Calculated properties

According to HSE06+D3(BJ), silicon(IV) selenide (P-3m1, No. 164) (remark: doubtful: it includes the strain energy of another functional's geometry) has an energy relative to the P21/c phase of 56.32 meV per atom.